Simulation summary

We ran r²SCAN on a random alloy of Co0.5Fe1.5B in I4/mcm and found that its volume is 9.0 Å³/atom. When a hexagonal Zr5CoSb3(0001) slab in No. 193 (terminated by half a layer of Zr2Co, with Zr3Sb3 beneath) is calculated with r²SCAN, the work function is 3.34 eV.